{"formula": "O vacancy with added H near the amorphous Al2O3/amorphous SiO2 interface", "case": "depth in a-Al2O3 = 0.6 Å, relative to interface 1", "xc": "hybrid DFT (HSE06)", "remark": "one site in one model; includes a wider rearrangement of the stack; not checked against measurements", "hydrogen binding energy (positive when bound, relative to the free atom) for a charge-conserving reaction at q = +1 [eV]": 5.14, "dissociation energy for release of a free H atom, EF at midgap of a-Al2O3 [eV]": 4.45, "binding energy Eb referenced to an isolated H atom, positive for a bound state, for the Fermi level at the conduction band minimum of amorphous Al2O3 [eV]": 3.01}
{"formula": "YPdZn", "sg": "Pnma, no. 62", "case": "r2SCAN cell and atomic positions, with c > a > b", "xc": "PBEsol + Boltzmann transport with a constant mean free path", "remark": "the same calculation in r2SCAN missed its lab check; so anisotropic that a polycrystal's value can lie far from the mean", "Hall carrier concentration nH at 295 K (from the magnitude of the mean RH) [×10²² cm⁻³]": 3.42, "Hall mobility per nm of mean free path at 295 K [cm2/V·s]": 1.16}
{"formula": "amorphous SiO2 with 4.1 Si-CH3 groups/nm²", "case": "surface O atom (bonded to Si, and to Si of the adsorbate; 2.3 Å below the adsorbate-free surface's top heavy atom) beside reacted SiCl4 (split into Cl3Si (on O) and Cl (on Si)), surface coverage 0.69 nm⁻²", "xc": "HSE06 ΔSCF on r²SCAN+rVV10 geometries", "remark": "its lab check passed, but had no case like this; one small patch, and a learned potential made the glass; other products may be lower", "O 1s BE (vs. E_vac of the adsorbate-free surface, one-point calibration to experiment) [eV]": 537.58, "XPS chemical shift of O 1s from the substrate component [eV]": 0.30}
{"formula": "gas-phase addition of N2H4 to WOF4 to form W(NH2NH)(OH)F4", "xc": "PW6B95-D3(BJ)//ωB97X-D3(BJ)", "remark": "not checked against measurements", "ΔH_rxn at 298 K [kJ mol⁻¹]": -33.6}
{"formula": "pristine tungsten (110) substrate", "case": "C atom (in C10H10Hf; bonded to H, 2 C and Hf, and to W of the surface) of reacted HfCp2Me2 (split into C10H10Hf (on W) and 2 × CH3 (on W)), surface coverage 0.88 nm⁻²", "xc": "r²SCAN ΔSCF on r²SCAN+rVV10 geometries", "remark": "its lab check passed, but had no case like this; other products may be lower", "binding energy of the C 1s photoemission line (zero at the Fermi level, calibrated using one measured line) [eV]": 284.67}
{"formula": "(100) 180° domain wall in orthorhombic Pca21 Hf0.5Zr0.5O2", "case": "with the tetragonal pattern reversed and the polar layers in register, cations ordered in planes that alternate along c, at +2% biaxial strain across the polar axis", "xc": "r²SCAN+rVV10", "remark": "not checked against measurements", "theoretical VBM–CBM gap (of a single domain, on the supercell's k-mesh) [eV]": 4.49, "theoretical VBM–CBM gap (with the walls, on the supercell's k-mesh) [eV]": 4.43, "valence-band edge shift with respect to the single domain [eV]": 0.02, "conduction band edge relative to a single domain's [eV]": -0.04}
{"formula": "(0001)-oriented wurtzite AlN between short-circuited nickel-terminated NiAl(001) electrodes", "case": "single-domain film of 8 cation layers, abrupt interfaces, CsCl-type NiAl coherently strained to the film", "xc": "RPBE on r²SCAN+rVV10 geometries", "remark": "the same calculation in HSE06 missed its lab check; the electrode is strained by up to 6.0%", "electron Schottky barrier height with polarization pointing away from the interface [eV]": 2.96, "Schottky barrier for electrons ΦBn (P toward the contact) [eV]": 2.40, "depth of the valence-band maximum below the electrode Fermi level (P away from the interface) [eV]": 1.36, "hole SBH at the interface on the head side of the polarization vector [eV]": 1.92}
{"formula": "hydroxylated (0001) surface of α-Al2O3 at a bridging OH coverage of 15.3 nm⁻²", "case": "band of the O-H stretch of OH bonded to two Al (the lower in wavenumber of 2 such; one mode per cell) at the reacting site before the step O-H* + SiH3(NSi2H6) → O-SiH3* + disilazane, in-plane cell area of 1.4 nm²", "xc": "r²SCAN+rVV10", "avg. bond length (stretching bonds) [Å]": 0.961, "Cartesian spring constant between the bonded atoms along the internuclear axis [eV/Å²]": 49.2}